First-principles data

ZrPtSe2Te2 (space group Cm) / LDA / density of electronic states g(E) within roughly 0.2 eV on either side of the Fermi level 0.247 states/eV per atom
FeZr$_3$ (space group No. 123), (110) surface, slab thickness = 6.8 Å / r2SCAN (remark: doubtful) / total magnetic moment per atom 0.15 Bohr magnetons per atom
Al$_2$Ga$_3$InAs$_6$ (space group No. 1), neutral interstitial As, 24-atom host supercell / vdW-DF2 (remark: doubtful) / net spin magnetisation per cell 0.001 μ_B / highest spin moment of any atom 0.000 μ_B
Al$_3$GaN$_3$As (space group No. 156), (11-20) surface, slab thickness = 8.2 Å / r2SCAN / ionization potential 4.31 eV
Ta2Nb2Mn (space group I4/mmm), Sc substituting for Ta, 1 in 10 / PBEsol / substitution energy 0.72 eV
Cu$_2$Ag$_2$Pt$_3$ (space group No. 2) / r2SCAN / density of electronic states g(E) within roughly 0.4 eV on either side of the Fermi level 0.541 states/eV per atom
AlTi$_2$O$_5$ (space group No. 63), (001) surface, slab thickness = 4.8 Å / HSE06 / density of electronic states g(E) within roughly 0.2 eV on either side of the Fermi level 0.365 states/eV per atom
NbAsO$_5$ (space group No. 85) / HISS / computed largest energy gap near the Fermi level 6.254 eV / computed energy gap between occupied and unoccupied states 6.254 eV
Cu$_4$PtCo$_2$ (space group No. 1) / MACE-MPA-0 (machine-learned potential) / formation energy per atom 0.04 eV per atom
GaTi$_2$N MAX phase, Fe atom occupying a Ga lattice site, 1/8 substitution / r2SCAN / density of electronic states g(E) within roughly 0.4 eV on either side of the Fermi level 0.422 states/eV per atom / spin polarization near the Fermi level -0.09 % / highest spin moment of any atom 2.909 μ_B
In$_5$NAs$_3$Sb (space group No. 160), (11-20) surface, slab thickness = 8.4 Å / r2SCAN / ionization potential 5.11 eV
TaHf$_3$S$_2$Se$_6$ (space group No. 10) / r²SCAN+D3(BJ) / average distance between Se and its 3 nearest neighbours 2.641 Å
InTi$_3$N (space group No. 221), Rh atom occupying a Ti lattice site, 1/24 substitution / r²SCAN+rVV10 / substitution energy 0.89 eV
LaTaSi3 (space group P63/mmc) / optB88-vdW (remark: doubtful: it includes the strain energy of another functional's geometry) / formation energy per atom -0.51 eV per atom
AgGaTe2 (space group P21/c), (100) surface, 7.6 Å film / r2SCAN / computed VBM–CBM gap 1.64 eV; vs measured: bulk AgGaTe2 (chalcopyrite, I-42d): band gap 1.32 eV (direct)
Sr$_4$Sb$_3$ (space group No. 220), neutral Sb vacancy defect, 28-atom host supercell / HSEsol+SOC / density of electronic states g(E) within roughly 0.4 eV on either side of the Fermi level 0.329 states/eV per atom
Rh$_7$Cr (space group No. 225), neutral O interstitial, 32-atom host supercell / r²SCAN+rVV10 / density of electronic states g(E) within roughly 0.4 eV on either side of the Fermi level 1.108 states/eV per atom / spin polarization near the Fermi level 15.16 % / net spin magnetisation per cell 6.858 μ_B / highest spin moment of any atom 2.882 μ_B
ordered Zr$_2$Ga$_{0.5}$Al$_{0.5}$ (space group No. 124) / PBEsol / density of electronic states g(E) within roughly 0.4 eV on either side of the Fermi level 1.144 states/eV per atom
Pt$_2$SSe$_2$Te (space group No. 4), P atom occupying a Se lattice site (next to 2 Pt and 1 Te), 12.5% P-doped / HSE06 (remark: doubtful: the run may have ended in a false, metastable or unconverged electronic or spin state) / computed largest energy gap near the Fermi level 1.042 eV / computed energy gap between occupied and unoccupied states 0.000 eV / net spin magnetisation per cell 0.250 μ_B / highest spin moment of any atom 0.055 μ_B
Nb$_3$Sr$_4$O$_{10}$ (space group No. 139), Y atom occupying a Sr lattice site (9-fold site), 1/8 substitution / rev-vdW-DF2 / density of electronic states g(E) within roughly 0.4 eV on either side of the Fermi level 0.279 states/eV per atom
Mo$_5$Ta$_4$Ti (space group No. 123), (101) surface, slab thickness = 9.4 Å / HSE06 / work function 3.78 eV
Zn$_3$Cu$_2$Rh$_2$ (space group No. 166), (0001) surface, slab thickness = 18.1 Å / r²SCAN+SOC / density of electronic states g(E) within roughly 0.2 eV on either side of the Fermi level 0.474 states/eV per atom
SnAg$_2$Au$_9$ (space group No. 123), neutral Sn on the Ag site, 24-atom host supercell / HSE06 / density of electronic states g(E) within roughly 0.4 eV on either side of the Fermi level 0.274 states/eV per atom
MgH$_2$OCl$_2$ (space group No. 62), (001) surface, slab thickness = 5.6 Å / PBEsol / electron affinity χ 1.78 eV
ordered Ge$_{1.5}$Si$_{1.5}$N$_4$ (space group No. 143), Sn atom occupying a Ge lattice site (site 1 of 2), 1/6 substitution / MACE-MPA-0 (machine-learned potential) / substitution energy 1.11 eV
cubic antiperovskite SnBa$_3$O, S atom occupying an O lattice site, 1/8 substitution / HSE06 / computed energy gap between occupied and unoccupied states 0.000 eV
Ca3Al2Si2 (space group C2/m), Zn substituting for Al, 1 in 10 / r2SCAN / unit cell dimension a 6.098 Å / unit-cell parameter b 18.43 Å / unit-cell parameter c 4.090 Å / average distance from the impurity site to the 3 nearest atoms 2.455 Å / volume change per atom -0.431 %
ordered Hf$_{0.75}$Ti$_{0.25}$Se$_2$, neutral Se vacancy defect (site 2 of 4) in a sheet, 36-atom supercell, elemental reference states / HSE06 (remark: doubtful: it includes the strain energy of another functional's geometry) / energy of formation 2.33 eV
Al$_{10}$Mn$_3$ (space group No. 194) / N12 / density of electronic states g(E) within roughly 0.4 eV on either side of the Fermi level 0.545 states/eV per atom / spin polarization near the Fermi level 7.42 % / highest spin moment of any atom 1.017 μ_B
CoPt6Sn (space group P4/mmm), neutral Pt vacancy (next to 2 Co, 8 Pt and 2 Sn), 32-atom cell / r²SCAN+rVV10 (remark: doubtful) / net spin magnetisation per cell 0.231 μ_B
Pb4O2SBr2 (space group C2/m) / mBEEF / direction-averaged hole mass m$_h$ (harmonic mean) 1.384 mₑ
CoFe$_7$ (space group No. 139), (100) surface, slab thickness = 5.9 Å / r2SCAN / total magnetic moment per atom 2.70 Bohr magnetons per atom